Calculated properties

crystal	functional	remark	activation energy from the adsorbed reactant [eV]
surface reaction CCC(C)O_ads → CCO_ads + C2_ads over Mo(321)	r2SCAN+rVV10//rev-vdW-DF2	the same calculation in rev-vdW-DF2 missed its lab check	0.26